Relaxed structures from a DFT study of Sn on Si's site next to interstitial Ni in Si (Fd-3m)

They can include metastable forms and reference structures, such as a clean host or a free molecule. Learned potentials proposed many of the starting structures, and made any amorphous part.

A periodic cell (NiSi215Sn), relaxed in HSE06:
217
Lattice="16.3327 0 0 0 0 16.3327 0 -16.3327 0" pbc="T T T"
Si 0.68 -15.651 0.684
Si 6.136 -15.649 0.69
Si 11.566 -15.649 0.686
Si 3.405 -12.927 0.685
Si 8.848 -12.928 0.682
Si 14.29 -12.926 0.686
Si 0.684 -10.197 0.691
Si 6.125 -10.207 0.681
Si 11.568 -10.211 0.678
Si 3.404 -7.485 0.679
Si 8.847 -7.486 0.68
Si 14.29 -7.491 0.684
Si 0.682 -4.765 0.678
Si 6.123 -4.765 0.68
Si 11.569 -4.764 0.681
Si 3.401 -2.042 0.68
Si 8.841 -2.043 0.688
Si 14.29 -2.042 0.682
Si 4.766 -14.289 2.043
Si 10.207 -14.288 2.045
Si 15.649 -14.291 2.044
Si 2.043 -11.568 2.044
Si 7.485 -11.569 2.042
Si 12.927 -11.568 2.043
Si 10.206 -8.851 2.038
Si 4.764 -8.847 2.041
Si 15.652 -8.845 2.044
Si 2.043 -6.126 2.039
Si 7.485 -6.126 2.04
Si 12.929 -6.128 2.039
Si 4.761 -3.405 2.038
Si 10.209 -3.403 2.042
Si 15.653 -3.405 2.038
Si 2.042 -0.681 2.041
Si 7.49 -0.68 2.044
Si 12.929 -0.68 2.043
Si 3.405 -15.652 3.399
Si 8.844 -15.65 3.401
Si 14.287 -15.651 3.405
Si 0.681 -12.93 3.402
Si 6.125 -12.929 3.404
Si 11.569 -12.929 3.405
Si 3.404 -10.209 3.404
Si 8.847 -10.209 3.402
Si 14.29 -10.204 3.397
Si 0.684 -7.491 3.397
Si 6.125 -7.487 3.402
Si 11.569 -7.492 3.396
Si 3.403 -4.767 3.4
Si 8.848 -4.766 3.399
Si 14.293 -4.77 3.396
Si 0.683 -2.045 3.398
Si 6.13 -2.044 3.389
Si 11.567 -2.04 3.403
Si 4.782 -0.68 4.744
Si 2.042 -14.293 4.762
Si 7.486 -14.289 4.765
Si 12.924 -14.292 4.768
Si 4.763 -11.571 4.765
Si 10.208 -11.568 4.765
Si 15.652 -11.559 4.753
Si 2.043 -8.849 4.763
Si 7.485 -8.849 4.763
Si 12.929 -8.849 4.76
Si 4.763 -6.127 4.761
Si 10.207 -6.134 4.755
Si 15.653 -6.138 4.75
Si 2.043 -3.406 4.759
Si 7.481 -3.406 4.754
Si 12.934 -3.407 4.754
Si 10.2 -0.677 4.758
Si 15.652 -0.686 4.754
Si 0.685 -15.666 6.116
Si 6.125 -15.652 6.123
Si 11.544 -15.645 6.124
Si 3.401 -12.933 6.125
Si 8.843 -12.926 6.125
Si 14.294 -12.917 6.109
Si 0.682 -10.21 6.123
Si 6.123 -10.208 6.123
Si 11.569 -10.207 6.124
Si 3.403 -7.488 6.122
Si 8.848 -7.489 6.122
Si 14.293 -7.493 6.119
Si 0.68 -4.783 6.105
Si 6.128 -4.769 6.12
Si 11.58 -4.781 6.107
Si 3.435 -2.046 6.094
Si 8.837 -2.043 6.111
Si 14.29 -2.043 6.113
Si 10.182 -3.445 7.443
Si 2.087 -0.688 7.446
Si 12.89 -0.698 7.442
Si 4.763 -14.292 7.487
Si 10.197 -14.282 7.494
Si 15.661 -14.278 7.453
Si 2.039 -11.572 7.487
Si 7.483 -11.566 7.486
Si 12.931 -11.568 7.485
Si 4.761 -8.85 7.484
Si 15.653 -8.85 7.483
Si 10.209 -8.847 7.486
Si 2.043 -6.129 7.482
Si 7.481 -6.135 7.482
Si 12.934 -6.135 7.482
Si 4.771 -3.408 7.48
Si 15.646 -3.433 7.455
Si 7.483 -0.682 7.483
Si 0.804 -2.157 8.731
Si 8.827 -15.64 8.847
Si 14.197 -15.543 8.756
Si 6.12 -12.923 8.847
Si 11.544 -12.901 8.849
Si 3.401 -10.208 8.846
Si 8.841 -10.2 8.846
Si 14.29 -10.206 8.846
Si 0.683 -7.491 8.843
Si 6.129 -7.5 8.844
Si 11.567 -7.485 8.848
Si 3.435 -4.795 8.842
Si 8.837 -4.777 8.846
Si 14.29 -4.775 8.845
Si 11.458 -2.071 8.818
Si 6.125 -2.044 8.845
Si 3.405 -15.655 8.851
Si 0.677 -12.933 8.85
Ni 13.288 -1.162 9.726
Si 7.475 -14.281 10.211
Si 2.083 -14.249 10.214
Si 12.901 -14.248 10.209
Si 10.193 -11.551 10.212
Si 15.652 -11.565 10.208
Si 4.779 -11.547 10.208
Si 2.042 -8.848 10.207
Si 7.49 -8.844 10.209
Si 12.929 -8.846 10.208
Si 4.782 -6.144 10.208
Si 10.2 -6.13 10.211
Si 15.652 -6.134 10.202
Si 2.087 -3.443 10.2
Si 7.484 -3.405 10.206
Si 12.889 -3.446 10.19
Si 4.77 -0.68 10.209
Si 10.166 -0.681 10.208
Sn 15.762 -0.663 10.225
Si 11.571 -15.667 11.554
Si 6.122 -15.647 11.574
Si 3.432 -12.898 11.574
Si 8.846 -12.928 11.57
Si 14.29 -12.917 11.574
Si 0.68 -10.205 11.57
Si 6.136 -10.198 11.572
Si 11.566 -10.202 11.572
Si 3.405 -7.489 11.569
Si 8.844 -7.487 11.571
Si 14.287 -7.484 11.57
Si 0.685 -4.772 11.555
Si 6.125 -4.766 11.569
Si 11.544 -4.764 11.576
Si 3.405 -2.037 11.566
Si 8.827 -2.041 11.581
Si 0.803 -15.512 11.709
Si 14.197 -2.132 11.678
Si 4.768 -14.285 12.937
Si 10.21 -14.298 12.923
Si 2.043 -11.561 12.934
Si 7.489 -11.567 12.933
Si 12.927 -11.562 12.935
Si 4.766 -8.845 12.932
Si 10.207 -8.843 12.933
Si 15.649 -8.845 12.931
Si 2.042 -6.126 12.928
Si 7.486 -6.123 12.932
Si 12.924 -6.12 12.929
Si 4.763 -3.401 12.929
Si 10.197 -3.395 12.939
Si 15.661 -3.435 12.943
Si 7.475 -0.677 12.94
Si 15.644 -14.242 12.979
Si 2.083 -0.674 12.972
Si 12.901 -0.679 12.973
Si 8.846 -15.651 14.293
Si 3.432 -15.647 14.323
Si 14.29 -15.647 14.304
Si 0.683 -12.897 14.324
Si 6.129 -12.926 14.295
Si 11.568 -12.933 14.288
Si 3.405 -10.204 14.294
Si 8.848 -10.206 14.293
Si 14.29 -10.203 14.295
Si 0.681 -7.486 14.291
Si 6.125 -7.484 14.292
Si 11.569 -7.483 14.292
Si 3.401 -4.763 14.288
Si 8.843 -4.763 14.295
Si 14.294 -4.78 14.304
Si 0.677 -2.038 14.288
Si 6.12 -2.042 14.298
Si 11.544 -2.039 14.32
Si 2.039 -3.401 15.649
Si 2.043 -14.287 15.66
Si 7.489 -14.288 15.654
Si 12.927 -14.286 15.659
Si 4.764 -11.567 15.654
Si 10.208 -11.571 15.65
Si 15.65 -11.548 15.673
Si 2.043 -8.844 15.653
Si 7.485 -8.846 15.652
Si 12.927 -8.845 15.653
Si 4.763 -6.124 15.65
Si 10.208 -6.123 15.653
Si 15.652 -6.135 15.662
Si 7.483 -3.403 15.655
Si 12.931 -3.404 15.653
Si 4.779 -0.68 15.674
Si 10.193 -0.676 15.67
Si 15.652 -0.681 15.656

A periodic cell (NiSi215Sn, charge +1, net moment 1 μB), relaxed in HSE06:
217
Lattice="16.3327 0 0 0 0 16.3327 0 -16.3327 0" pbc="T T T"
Sn 6.139 -15.638 0.537
Si 3.373 -12.911 0.638
Si 8.866 -2.071 0.638
Si 0.661 -15.656 0.673
Si 11.577 -15.652 0.681
Si 8.901 -12.876 0.696
Si 14.293 -12.928 0.683
Si 0.674 -10.205 0.68
Si 6.126 -10.2 0.681
Si 11.59 -10.187 0.685
Si 3.399 -7.491 0.679
Si 8.849 -7.484 0.683
Si 14.292 -7.485 0.682
Si 0.665 -4.78 0.681
Si 6.121 -4.783 0.673
Si 11.572 -4.771 0.68
Si 3.368 -2.076 0.684
Si 14.286 -2.045 0.679
Si 10.223 -14.289 2.043
Si 15.651 -14.291 2.045
Si 2.036 -11.563 2.042
Si 7.488 -11.554 2.043
Si 12.935 -11.566 2.043
Si 4.763 -8.844 2.043
Si 10.211 -8.843 2.043
Si 15.648 -8.847 2.043
Si 2.033 -6.135 2.038
Si 7.486 -6.126 2.045
Si 12.93 -6.129 2.043
Si 4.754 -3.432 2.03
Si 10.214 -3.409 2.042
Si 15.642 -3.411 2.038
Si 2.012 -0.691 2.03
Si 12.933 -0.682 2.043
Si 4.646 -14.152 2.165
Si 7.625 -0.799 2.165
Ni 5.554 -16.223 2.918
Si 14.29 -15.652 3.405
Si 3.307 -15.64 3.427
Si 8.9 -15.647 3.449
Si 0.686 -12.935 3.405
Si 6.131 -12.877 3.449
Si 11.576 -12.926 3.408
Si 3.404 -10.205 3.403
Si 8.851 -10.201 3.408
Si 14.293 -10.208 3.405
Si 0.676 -7.491 3.404
Si 6.125 -7.487 3.405
Si 11.569 -7.484 3.405
Si 3.395 -4.781 3.401
Si 8.842 -4.759 3.405
Si 14.287 -4.768 3.404
Si 6.137 -2.137 3.427
Si 0.663 -2.049 3.401
Si 11.572 -2.041 3.403
Si 2.024 -3.421 4.749
Si 2.02 -14.273 4.826
Si 7.481 -14.296 4.773
Si 12.937 -14.288 4.768
Si 10.208 -11.569 4.765
Si 15.657 -11.568 4.765
Si 4.765 -11.531 4.798
Si 2.04 -8.847 4.764
Si 7.489 -8.841 4.768
Si 12.929 -8.848 4.765
Si 4.764 -6.13 4.766
Si 10.209 -6.12 4.765
Si 15.647 -6.131 4.762
Si 7.504 -3.424 4.826
Si 12.93 -3.405 4.764
Si 10.246 -0.679 4.798
Si 15.647 -0.681 4.766
Si 4.754 -0.69 4.876
Si 0.661 -15.657 6.147
Si 11.592 -15.645 6.147
Si 3.415 -12.914 6.147
Si 8.849 -12.928 6.13
Si 14.296 -12.926 6.126
Si 0.682 -10.207 6.126
Si 6.132 -10.185 6.147
Si 11.57 -10.207 6.125
Si 3.401 -7.489 6.125
Si 8.851 -7.481 6.126
Si 14.289 -7.488 6.126
Si 0.672 -4.773 6.126
Si 6.12 -4.783 6.147
Si 11.57 -4.762 6.126
Si 3.363 -2.082 6.143
Si 8.863 -2.029 6.147
Si 14.288 -2.043 6.125
Si 6.139 -15.638 6.178
Si 4.762 -14.277 7.515
Si 10.213 -14.288 7.491
Si 15.645 -14.287 7.497
Si 2.039 -11.561 7.496
Si 7.489 -11.564 7.491
Si 12.933 -11.565 7.484
Si 4.762 -8.838 7.496
Si 10.212 -8.844 7.484
Si 15.652 -8.847 7.486
Si 2.038 -6.129 7.483
Si 7.49 -6.132 7.497
Si 12.93 -6.125 7.486
Si 4.765 -3.412 7.498
Si 10.216 -3.405 7.496
Si 15.648 -3.406 7.483
Si 2.032 -0.679 7.498
Si 7.501 -0.682 7.515
Si 12.939 -0.683 7.496
Si 14.291 -15.652 8.849
Si 11.574 -12.924 8.846
Si 8.853 -10.203 8.846
Si 14.292 -10.207 8.848
Si 0.679 -7.487 8.848
Si 6.125 -7.486 8.849
Si 11.57 -7.485 8.847
Si 3.395 -4.772 8.849
Si 14.29 -4.766 8.848
Si 0.673 -2.05 8.849
Si 3.4 -15.654 8.854
Si 8.859 -15.645 8.86
Si 0.68 -12.928 8.85
Si 6.132 -12.918 8.86
Si 3.402 -10.203 8.853
Si 8.85 -4.764 8.85
Si 6.124 -2.044 8.854
Si 11.574 -2.042 8.853
Si 2.038 -14.291 10.21
Si 7.493 -14.284 10.212
Si 12.938 -14.287 10.201
Si 4.764 -11.562 10.213
Si 10.216 -11.561 10.204
Si 15.653 -11.567 10.209
Si 2.039 -8.846 10.211
Si 7.491 -8.839 10.201
Si 12.932 -8.845 10.208
Si 4.76 -6.135 10.201
Si 10.21 -6.124 10.209
Si 15.65 -6.127 10.207
Si 2.034 -3.411 10.205
Si 7.486 -3.407 10.21
Si 12.931 -3.405 10.211
Si 4.761 -0.684 10.21
Si 10.215 -0.681 10.213
Si 15.642 -0.684 10.201
Si 0.66 -15.652 11.551
Si 6.126 -15.651 11.56
Si 11.589 -15.652 11.555
Si 3.403 -12.929 11.568
Si 8.857 -12.92 11.563
Si 14.292 -12.927 11.567
Si 0.68 -10.208 11.57
Si 6.126 -10.188 11.555
Si 11.573 -10.205 11.57
Si 3.399 -7.486 11.569
Si 8.85 -7.485 11.567
Si 14.291 -7.486 11.569
Si 0.676 -4.768 11.57
Si 6.125 -4.784 11.551
Si 11.569 -4.764 11.57
Si 3.395 -2.05 11.558
Si 8.848 -2.041 11.568
Si 14.291 -2.045 11.569
Si 4.768 -14.294 12.922
Si 10.241 -14.281 12.901
Si 15.647 -14.292 12.926
Si 2.041 -11.571 12.929
Si 12.935 -11.565 12.929
Si 7.496 -11.536 12.901
Si 4.763 -8.844 12.927
Si 10.212 -8.842 12.929
Si 15.652 -8.848 12.929
Si 2.036 -6.129 12.93
Si 7.485 -6.13 12.926
Si 12.929 -6.125 12.929
Si 4.754 -3.437 12.894
Si 10.206 -3.403 12.929
Si 15.648 -3.408 12.93
Si 2.007 -0.691 12.894
Si 7.483 -0.677 12.922
Si 12.933 -0.681 12.927
Si 3.358 -15.658 14.234
Si 8.89 -15.648 14.243
Si 6.129 -12.887 14.243
Si 6.119 -2.086 14.234
Si 14.288 -15.652 14.288
Si 0.676 -12.93 14.286
Si 11.578 -12.924 14.291
Si 3.401 -10.206 14.286
Si 8.853 -10.199 14.291
Si 14.294 -10.206 14.291
Si 0.678 -7.49 14.291
Si 6.125 -7.489 14.288
Si 11.571 -7.483 14.291
Si 3.397 -4.771 14.288
Si 8.847 -4.769 14.286
Si 14.287 -4.766 14.291
Si 0.674 -2.047 14.288
Si 11.571 -2.043 14.286
Si 7.639 -14.138 15.525
Si 4.635 -0.809 15.513
Si 2.027 -14.311 15.638
Si 4.775 -11.56 15.643
Si 4.757 -6.135 15.645
Si 15.645 -6.132 15.649
Si 7.466 -3.417 15.638
Si 10.217 -0.669 15.643
Si 15.642 -0.687 15.645
Si 12.935 -14.289 15.652
Si 15.652 -11.57 15.652
Si 10.242 -11.535 15.651
Si 2.039 -8.851 15.651
Si 7.488 -8.842 15.652
Si 12.94 -8.837 15.65
Si 10.207 -6.125 15.652
Si 2.017 -3.427 15.651
Si 12.926 -3.405 15.651

A periodic cell (NiSi215Sn), relaxed in HSE06:
217
Lattice="16.3327 0 0 0 0 16.3327 0 -16.3327 0" pbc="T T T"
Sn 6.142 -15.636 0.57
Si 0.671 -15.659 0.68
Si 11.573 -15.653 0.68
Si 3.37 -12.917 0.671
Si 8.896 -12.882 0.687
Si 14.293 -12.93 0.682
Si 0.67 -10.199 0.679
Si 6.124 -10.205 0.68
Si 11.59 -10.188 0.682
Si 3.4 -7.49 0.678
Si 8.847 -7.484 0.682
Si 14.293 -7.484 0.68
Si 0.667 -4.778 0.679
Si 6.119 -4.774 0.68
Si 11.578 -4.775 0.679
Si 3.373 -2.072 0.686
Si 8.86 -2.075 0.671
Si 14.288 -2.045 0.678
Si 10.221 -14.287 2.041
Si 15.654 -14.291 2.044
Si 2.025 -11.557 2.038
Si 7.49 -11.557 2.041
Si 12.935 -11.566 2.042
Si 4.763 -8.846 2.042
Si 10.212 -8.843 2.042
Si 15.647 -8.844 2.041
Si 2.035 -6.133 2.039
Si 7.487 -6.123 2.044
Si 12.934 -6.131 2.041
Si 4.762 -3.415 2.041
Si 10.221 -3.42 2.038
Si 15.645 -3.41 2.039
Si 2.03 -0.683 2.041
Si 12.932 -0.682 2.042
Si 4.672 -14.183 2.135
Si 7.594 -0.773 2.134
Ni 5.644 -16.134 3.044
Si 3.359 -15.67 3.442
Si 8.89 -15.652 3.431
Si 14.292 -15.653 3.403
Si 0.685 -12.932 3.407
Si 6.126 -12.888 3.431
Si 11.575 -12.926 3.404
Si 3.401 -10.208 3.401
Si 8.852 -10.202 3.404
Si 14.293 -10.208 3.404
Si 0.677 -7.489 3.403
Si 6.125 -7.486 3.403
Si 11.57 -7.485 3.404
Si 3.398 -4.774 3.397
Si 8.846 -4.76 3.407
Si 14.288 -4.768 3.403
Si 6.107 -2.086 3.442
Si 0.671 -2.047 3.397
Si 11.57 -2.044 3.401
Si 2.041 -14.284 4.788
Si 7.47 -14.307 4.761
Si 12.936 -14.289 4.765
Si 10.205 -11.573 4.764
Si 15.655 -11.569 4.763
Si 4.766 -11.541 4.788
Si 12.927 -8.85 4.763
Si 2.041 -8.847 4.762
Si 7.489 -8.842 4.765
Si 4.765 -6.125 4.764
Si 10.209 -6.123 4.763
Si 15.646 -6.132 4.763
Si 2.024 -3.421 4.751
Si 7.493 -3.404 4.788
Si 12.931 -3.404 4.762
Si 10.237 -0.679 4.788
Si 15.653 -0.68 4.764
Si 4.735 -0.71 4.874
Si 0.675 -15.65 6.131
Si 11.587 -15.649 6.139
Si 3.411 -12.922 6.135
Si 8.84 -12.938 6.122
Si 14.295 -12.928 6.125
Si 0.682 -10.208 6.124
Si 6.129 -10.191 6.139
Si 11.567 -10.211 6.124
Si 3.402 -7.487 6.123
Si 8.85 -7.483 6.125
Si 14.287 -7.491 6.125
Si 0.672 -4.773 6.125
Si 6.128 -4.77 6.131
Si 11.57 -4.763 6.124
Si 3.361 -2.085 6.15
Si 8.856 -2.034 6.135
Si 14.291 -2.043 6.123
Si 6.124 -15.653 6.166
Si 4.764 -14.28 7.505
Si 10.209 -14.291 7.486
Si 15.651 -14.29 7.487
Si 2.042 -11.565 7.488
Si 7.487 -11.568 7.486
Si 12.932 -11.568 7.483
Si 4.762 -8.84 7.491
Si 10.21 -8.846 7.483
Si 15.652 -8.849 7.485
Si 2.039 -6.129 7.484
Si 7.487 -6.127 7.487
Si 12.929 -6.126 7.485
Si 4.762 -3.417 7.495
Si 10.212 -3.403 7.488
Si 15.649 -3.406 7.484
Si 2.029 -0.683 7.494
Si 7.498 -0.681 7.505
Si 12.937 -0.683 7.491
Si 3.4 -15.655 8.848
Si 14.294 -15.652 8.842
Si 0.682 -12.929 8.846
Si 11.571 -12.928 8.843
Si 3.402 -10.206 8.848
Si 8.85 -10.207 8.843
Si 14.292 -10.209 8.846
Si 0.679 -7.489 8.847
Si 6.126 -7.484 8.841
Si 11.569 -7.486 8.846
Si 8.848 -4.763 8.846
Si 14.289 -4.766 8.847
Si 6.123 -2.045 8.848
Si 11.572 -2.043 8.848
Si 8.857 -15.65 8.856
Si 6.128 -12.921 8.857
Si 3.399 -4.774 8.851
Si 0.671 -2.046 8.851
Si 2.039 -14.292 10.207
Si 7.49 -14.287 10.209
Si 12.94 -14.289 10.196
Si 4.763 -11.563 10.211
Si 10.212 -11.565 10.203
Si 15.654 -11.569 10.207
Si 2.04 -8.848 10.209
Si 7.489 -8.838 10.196
Si 12.931 -8.847 10.206
Si 4.761 -6.14 10.202
Si 10.208 -6.124 10.207
Si 15.651 -6.127 10.206
Si 2.036 -3.409 10.204
Si 7.486 -3.406 10.207
Si 12.929 -3.405 10.209
Si 4.761 -0.684 10.206
Si 10.215 -0.682 10.211
Si 15.638 -0.684 10.202
Si 0.661 -15.653 11.55
Si 6.125 -15.652 11.562
Si 11.591 -15.653 11.552
Si 3.404 -12.931 11.569
Si 8.853 -12.924 11.564
Si 14.292 -12.929 11.565
Si 0.682 -10.211 11.569
Si 6.125 -10.187 11.552
Si 11.571 -10.207 11.567
Si 3.4 -7.49 11.571
Si 8.849 -7.485 11.565
Si 14.291 -7.487 11.568
Si 0.678 -4.767 11.568
Si 6.125 -4.784 11.55
Si 11.567 -4.764 11.569
Si 3.397 -2.048 11.56
Si 8.846 -2.041 11.569
Si 14.288 -2.045 11.571
Si 4.768 -14.295 12.926
Si 10.24 -14.287 12.9
Si 15.649 -14.292 12.927
Si 2.042 -11.573 12.931
Si 12.934 -11.567 12.926
Si 7.491 -11.538 12.9
Si 4.763 -8.848 12.931
Si 10.211 -8.844 12.926
Si 15.653 -8.849 12.927
Si 2.039 -6.128 12.928
Si 7.485 -6.129 12.927
Si 12.929 -6.125 12.927
Si 4.759 -3.435 12.897
Si 10.205 -3.403 12.931
Si 15.649 -3.407 12.928
Si 2.011 -0.686 12.897
Si 7.483 -0.677 12.926
Si 12.93 -0.682 12.931
Si 3.362 -15.661 14.245
Si 8.889 -15.647 14.249
Si 6.131 -12.889 14.249
Si 6.117 -2.083 14.244
Si 14.29 -15.654 14.29
Si 0.679 -12.933 14.29
Si 11.577 -12.927 14.288
Si 3.404 -10.212 14.292
Si 8.851 -10.201 14.288
Si 14.294 -10.208 14.289
Si 0.679 -7.489 14.289
Si 6.124 -7.488 14.29
Si 11.57 -7.484 14.289
Si 3.399 -4.769 14.288
Si 8.844 -4.766 14.29
Si 14.289 -4.766 14.289
Si 0.676 -2.046 14.288
Si 11.566 -2.041 14.292
Si 7.626 -14.151 15.529
Si 4.648 -0.797 15.527
Si 2.033 -14.306 15.647
Si 10.24 -11.537 15.648
Si 2.04 -8.85 15.65
Si 12.94 -8.837 15.648
Si 4.76 -6.131 15.649
Si 15.647 -6.131 15.648
Si 7.472 -3.412 15.647
Si 15.647 -0.685 15.649
Si 12.933 -14.291 15.652
Si 4.767 -11.573 15.654
Si 15.652 -11.57 15.651
Si 7.487 -8.845 15.652
Si 10.208 -6.126 15.651
Si 2.022 -3.423 15.652
Si 12.928 -3.405 15.65
Si 10.205 -0.678 15.654
